Calculated properties

| formula | case | theory | Co-Cl bond length (bond that breaks during the reaction) [Å] | Mayer bond order of the Co–Cl bond broken in the reaction | Si-I bond length (bond that breaks during the reaction) [Å] | Mayer bond order of the Si–I bond broken in the reaction | cobalt–iodine distance for the bond that the reaction forms [Å] | bond order (Mayer) of the Co–I bond formed on going from reactants to products |
|---|---|---|---|---|---|---|---|---|
| complex of CoClI with SiH2ClI formed when CoCl2 and SiH2I2 exchange ligands in the gas phase | quartet state | ωB97X-D3(BJ) | 5.61 | 0.00 | 5.97 | 0.00 | 2.45 | 1.14 |